## ScInN2 (P4/mmm, tetragonal)
DFT (r2SCAN) results
remark: doubtful: it includes the strain energy of another functional's geometry
ΔE_mix vs. Fm-3m ScN and Fm-3m InN: 59.81 meV per atom